Computed values

DFT (r2SCAN) gives a (10-10)-oriented surface of Mg3Y3CuGe2 [P-62m, hexagonal] (12.4 Å film) a density of states within about 0.2 eV of the Fermi energy of 0.454 states/eV per atom.
DFT (r2SCAN) predicts that Ga replacing Zn (Ga(Zn)) in TaIrRhZn [I-4m2, tetragonal] (12.5% Ga) has an a-axis length of 4.085 Å, a unit-cell parameter c of 7.040 Å, an average bond length at the dopant site (12 nearest neighbors) of 2.764 Å and a change in cell volume per atom of 0.110 %.